First-principles data

a-Ni<sub>60</sub>Zr<sub>26</sub>Al<sub>14</sub> (at.%) / r²SCAN (remark: a learned potential made the glass; the density missed its lab check) / elastic modulus: 101.399 GPa / mean coordination by solid-angle shells: 11.953 / mean bond length by solid-angle shells: 2.698 Å
a-Co<sub>82</sub>B<sub>18</sub> (at.%) / r²SCAN (remark: a learned potential made the glass) / elastic modulus: 151.137 GPa
a-Zr<sub>36</sub>Cu<sub>29</sub>Y<sub>24</sub>B<sub>11</sub> (at.%) / r²SCAN (remark: a learned potential made the glass; the density missed its lab check) / elastic modulus: 51.367 GPa / mean coordination by solid-angle shells: 11.693 / mean bond length by solid-angle shells: 3.022 Å
a-Ni<sub>67</sub>Ir<sub>22</sub>Al<sub>6</sub>P<sub>5</sub> (at.%) / r²SCAN (remark: a learned potential made the glass) / elastic modulus: 120.848 GPa
a-Fe<sub>89</sub>Ta<sub>11</sub> (at.%) / r²SCAN (remark: a learned potential made the glass) / elastic modulus: 132.129 GPa
a-Zr<sub>50</sub>Mo<sub>39</sub>Ni<sub>11</sub> (at.%) / r²SCAN (remark: a learned potential made the glass) / elastic modulus: 71.448 GPa
AlMn<sub>3</sub>Ti<sub>4</sub> [P4/mmm, no. 123] / r²SCAN / Young's modulus E: 185 GPa / universal anisotropy: 0.14
Ti2Ni3Zn [P-3m1] / r²SCAN / Young's modulus E: 159 GPa / universal anisotropy: 1.1
amorphous Fe77B12Zr11 / r²SCAN (remark: a learned potential made the glass; the density missed its lab check) / elastic modulus: 126.824 GPa / mean coordination by solid-angle shells: 12.170 / mean bond length by solid-angle shells: 2.592 Å
amorphous Fe46Co31B23 / r²SCAN (remark: a learned potential made the glass) / elastic modulus: 169.406 GPa
amorphous Fe66B34 / r²SCAN (remark: a learned potential made the glass) / elastic modulus: 214.342 GPa
Si<sub>3</sub>Y<sub>4</sub>Zr [P-31m, no. 162] / r²SCAN / Young's modulus E: 141 GPa
a-Fe<sub>77</sub>B<sub>8</sub>P<sub>15</sub> (at.%) / r²SCAN (remark: a learned potential made the glass) / elastic modulus: 145.834 GPa
a-Cu<sub>75</sub>Ni<sub>13</sub>Zr<sub>12</sub> (at.%) / r²SCAN (remark: a learned potential made the glass; the density missed its lab check) / elastic modulus: 85.943 GPa / mean coordination by solid-angle shells: 12.147 / mean bond length by solid-angle shells: 2.614 Å
a-Co<sub>80</sub>Zr<sub>20</sub> / r²SCAN (remark: a learned potential made the glass; the density missed its lab check) / elastic modulus: 117.677 GPa / mean coordination by solid-angle shells: 12.540 / mean bond length by solid-angle shells: 2.655 Å
amorphous Zr65Cu35 / r²SCAN (remark: a learned potential made the glass) / elastic modulus: 61.784 GPa